Calculated properties

Al6NdNi4 (P-6m2) by DFT (r2SCAN) -> V/N 14.8 A^3/atom
Te3TiZr (P2_1/m) by DFT (r2SCAN) -> V/N 27.4 A^3/atom